- tetragonal BIn2Ir4Mg2 (space group I4/mmm): r2SCAN meta-GGA Ir–B nearest-neighbor distance 2.04 angstrom, Mg–B nearest-neighbor distance 2.29 angstrom, Ir–In nearest-neighbor distance 2.87 angstrom
- monoclinic AgBBaSe3 (space group C2/m): r2SCAN+rVV10 B–Se nearest-neighbor distance 1.94 angstrom, Ag–Se nearest-neighbor distance 2.49 angstrom, Ba–Se nearest-neighbor distance 3.35 angstrom
- monoclinic Cl6CuFe2 (space group Cc): r2SCAN+U+rVV10 Cu–Cl nearest-neighbor distance 2.25 angstrom, Fe–Cl nearest-neighbor distance 2.28 angstrom
- trigonal CErF2Tb (space group P3m1): r2SCAN meta-GGA Er–F nearest-neighbor distance 2.35 angstrom, Tb–F nearest-neighbor distance 2.39 angstrom, Er–C nearest-neighbor distance 2.50 angstrom
- hexagonal BFeO3 (space group P6_3/mmc): r2SCAN+U B–O nearest-neighbor distance 1.37 angstrom, Fe–O nearest-neighbor distance 2.01 angstrom
- rhombohedral InPtRu2Sc4 (space group R-3m): r2SCAN meta-GGA Sc–Pt nearest-neighbor distance 2.75 angstrom, Sc–Ru nearest-neighbor distance 2.80 angstrom, Sc–In nearest-neighbor distance 2.89 angstrom
- tetragonal OTeZr (space group P4/nmm): r2SCAN+rVV10 Zr–O nearest-neighbor distance 2.18 angstrom, Zr–Te nearest-neighbor distance 3.07 angstrom
- AcCr3(BO3)4 (space group R32): r2SCAN+U B–O nearest-neighbor distance 1.36 angstrom, Cr–O nearest-neighbor distance 1.93 angstrom, Ac–O nearest-neighbor distance 2.49 angstrom